Computed values

When cubic Ag₂As₂O₇ (Fd3̄m) is calculated with DFT-r2SCAN, the rms displacement along one axis at 0 K (Ag) is 0.036 Å, the rms displacement along one axis at 0 K (As) is 0.031 Å and the rms displacement along one axis at 0 K (O) is 0.055 Å.
When LaPt2B (P6222) is calculated with DFT-r2SCAN, the rms displacement along one axis at 0 K (La) is 0.035 Å, the rms displacement along one axis at 0 K (Pt) is 0.034 Å and the rms displacement along one axis at 0 K (B) is 0.060 Å.
When ZnMn2GaO6 (P1) is calculated with r²SCAN+U, the rms displacement along one axis at 0 K (Zn) is 0.042 Å, the rms displacement along one axis at 0 K (Mn) is 0.036 Å, the rms displacement along one axis at 0 K (Ga) is 0.036 Å and the rms displacement along one axis at 0 K (O) is 0.052 Å.
When monoclinic In(NO₃)₃ (Cc) is calculated with DFT-r2SCAN, the rms displacement along one axis at 0 K (In) is 0.041 Å, the rms displacement along one axis at 0 K (N) is 0.061 Å and the rms displacement along one axis at 0 K (O) is 0.076 Å.
We ran DFT-r2SCAN on hexagonal MoO₃ (P6₃) and found that its rms displacement along one axis at 0 K (Mo) is 0.033 Å and its rms displacement along one axis at 0 K (O) is 0.057 Å.
When monoclinic Mn₆OF₁₁ (C2) is calculated with r²SCAN+U, the rms displacement along one axis at 0 K (Mn) is 0.045 Å, the rms displacement along one axis at 0 K (O) is 0.066 Å and the rms displacement along one axis at 0 K (F) is 0.067 Å.
We ran DFT-r2SCAN on monoclinic Cu₂ZnSiTe₂Se₂ (C2) and found that its rms displacement along one axis at 0 K (Cu) is 0.052 Å, its rms displacement along one axis at 0 K (Zn) is 0.050 Å, its rms displacement along one axis at 0 K (Si) is 0.049 Å, its rms displacement along one axis at 0 K (Te) is 0.038 Å and its rms displacement along one axis at 0 K (Se) is 0.042 Å.
When tetragonal AgGaGeS₄ (I4̄) is calculated with DFT-r2SCAN, the rms displacement along one axis at 0 K (Ag) is 0.052 Å, the rms displacement along one axis at 0 K (Ga) is 0.044 Å, the rms displacement along one axis at 0 K (Ge) is 0.042 Å and the rms displacement along one axis at 0 K (S) is 0.054 Å.
We ran r²SCAN+rVV10 on orthorhombic HfGeS₄ (Cmc2₁) and found that its rms displacement along one axis at 0 K (Hf) is 0.031 Å, its rms displacement along one axis at 0 K (Ge) is 0.042 Å and its rms displacement along one axis at 0 K (S) is 0.051 Å.
We ran r²SCAN+rVV10 on rhombohedral ZnSnSbAs (R3m) and found that its rms displacement along one axis at 0 K (Zn) is 0.051 Å, its rms displacement along one axis at 0 K (Sn) is 0.041 Å, its rms displacement along one axis at 0 K (Sb) is 0.040 Å and its rms displacement along one axis at 0 K (As) is 0.044 Å.
We ran DFT-r2SCAN on monoclinic Ag₂HgGeS₄ (Pc) and found that its rms displacement along one axis at 0 K (Ag) is 0.058 Å, its rms displacement along one axis at 0 K (Hg) is 0.049 Å, its rms displacement along one axis at 0 K (Ge) is 0.043 Å and its rms displacement along one axis at 0 K (S) is 0.055 Å.
When triclinic BaDyFe₄O₇ (P1) is calculated with r²SCAN+U, the rms displacement along one axis at 0 K (Ba) is 0.041 Å, the rms displacement along one axis at 0 K (Dy) is 0.032 Å, the rms displacement along one axis at 0 K (Fe) is 0.046 Å and the rms displacement along one axis at 0 K (O) is 0.062 Å.
When CuAu-type CuInSe₂ is calculated with r²SCAN+rVV10, the rms displacement along one axis at 0 K (Cu) is 0.055 Å, the rms displacement along one axis at 0 K (In) is 0.042 Å and the rms displacement along one axis at 0 K (Se) is 0.044 Å.
We ran r²SCAN+U on triclinic CoCrV₄O₁₂ (P1) and found that its rms displacement along one axis at 0 K (Co) is 0.045 Å, its rms displacement along one axis at 0 K (Cr) is 0.040 Å, its rms displacement along one axis at 0 K (V) is 0.042 Å and its rms displacement along one axis at 0 K (O) is 0.064 Å.
When SrAg(SO4)2 (P-1) is calculated with DFT-r2SCAN, the rms displacement along one axis at 0 K (Ag) is 0.040 Å, the rms displacement along one axis at 0 K (Sr) is 0.047 Å, the rms displacement along one axis at 0 K (S) is 0.044 Å and the rms displacement along one axis at 0 K (O) is 0.064 Å.
When Cu2ZnSnTe3Se (Cm) is calculated with r²SCAN+rVV10, the rms displacement along one axis at 0 K (Cu) is 0.052 Å, the rms displacement along one axis at 0 K (Zn) is 0.050 Å, the rms displacement along one axis at 0 K (Sn) is 0.040 Å, the rms displacement along one axis at 0 K (Te) is 0.039 Å and the rms displacement along one axis at 0 K (Se) is 0.043 Å.
When rhombohedral Bi₂ZnMnO₆ (R3) is calculated with r²SCAN+U, the rms displacement along one axis at 0 K (Bi) is 0.032 Å, the rms displacement along one axis at 0 K (Zn) is 0.041 Å, the rms displacement along one axis at 0 K (Mn) is 0.035 Å and the rms displacement along one axis at 0 K (O) is 0.057 Å.
When rhombohedral Tl₃SbS₃ (R3m) is calculated with r²SCAN+rVV10, the rms displacement along one axis at 0 K (Tl) is 0.047 Å, the rms displacement along one axis at 0 K (Sb) is 0.043 Å and the rms displacement along one axis at 0 K (S) is 0.063 Å.
When orthorhombic AgGaTeSe (I2₁2₁2₁) is calculated with r²SCAN+rVV10, the rms displacement along one axis at 0 K (Ag) is 0.056 Å, the rms displacement along one axis at 0 K (Ga) is 0.046 Å, the rms displacement along one axis at 0 K (Te) is 0.042 Å and the rms displacement along one axis at 0 K (Se) is 0.046 Å.
When monoclinic ZnInGaSe₂S₂ (C2) is calculated with DFT-r2SCAN, the rms displacement along one axis at 0 K (Zn) is 0.049 Å, the rms displacement along one axis at 0 K (In) is 0.041 Å, the rms displacement along one axis at 0 K (Ga) is 0.045 Å, the rms displacement along one axis at 0 K (Se) is 0.044 Å and the rms displacement along one axis at 0 K (S) is 0.053 Å.
We ran DFT-r2SCAN on tetragonal CuAlGeS₄ (I4̄) and found that its rms displacement along one axis at 0 K (Cu) is 0.052 Å, its rms displacement along one axis at 0 K (Al) is 0.052 Å, its rms displacement along one axis at 0 K (Ge) is 0.041 Å and its rms displacement along one axis at 0 K (S) is 0.051 Å.
When NiAs-type TiSb is calculated with DFT-r2SCAN, the rms displacement along one axis at 0 K (Ti) is 0.045 Å and the rms displacement along one axis at 0 K (Sb) is 0.036 Å.
We ran r²SCAN+rVV10 on MgAl2Te3Se (P1) and found that its rms displacement along one axis at 0 K (Mg) is 0.063 Å, its rms displacement along one axis at 0 K (Al) is 0.055 Å, its rms displacement along one axis at 0 K (Te) is 0.042 Å and its rms displacement along one axis at 0 K (Se) is 0.047 Å.
When triclinic TiV₃O₈ (P1) is calculated with r²SCAN+U, the rms displacement along one axis at 0 K (Ti) is 0.037 Å, the rms displacement along one axis at 0 K (V) is 0.037 Å and the rms displacement along one axis at 0 K (O) is 0.056 Å.